Formula, Case, Method, Remark, "Log10 of the reaction probability per collision from the gas (300 °C, if the layer doesn't block it)"
"SiH₃N(CH₃)₂* → SiH₂N(CH₃)₂* + H* step on Ni/Si-terminated NiSi(111) carrying 1.9 preadsorbed N,N'-dimethylacetamidinate (Me-amd) ligands per nm²", "1.54 nm² cell, Me-amd: N,N'-dimethylacetamidinate", harmonic transition-state theory on optB88-vdW//rev-vdW-DF2, "the same calculation in rev-vdW-DF2 missed its lab check on clean surfaces' barriers; the layer rearranges into a higher form than its reference, and a lower one may exist; the search may have missed a lower arrangement of the layer; may be too fast, as any rise to the separated fragments isn't counted", -1.1
splitting of surface-bound N₂H₄ into surface-bound NH₂NH and H on the molybdenum (110) surface already carrying 2.3 ethylcyclopentadienyl ligands per square nanometer, 1.75 nm² cell, harmonic transition-state theory on optB88-vdW//rev-vdW-DF2, the same calculation in rev-vdW-DF2 missed its lab check on clean surfaces' barriers; any barrier to entering the layer is left out, -0.2
reaction SiHCl₃* → SiHCl₂* + Cl* on Si-terminated Mo₃Si(110) precovered with 8.9 Cl per nm², 1.35 nm² cell, harmonic transition-state theory on RPBE//rev-vdW-DF2, "the saddle has no imaginary mode on a rigid slab; the surface itself rearranges; the layer rearranges into a higher form than its reference, and a lower one may exist; DFT didn't follow the whole path; the saddle is mainly another motion than the bond's breaking", -49.4
the reaction chd* → cyclo[CH2CHCHCHCHCH]* + H* on Rh(111) precovered with 9.9 F per nm², "1.01 nm² cell, chd: 1,3-cyclohexadiene", harmonic transition-state theory on RPBE//rev-vdW-DF2, "any barrier to entering the layer is left out; may be too fast, as any rise to the separated fragments isn't counted", -3.1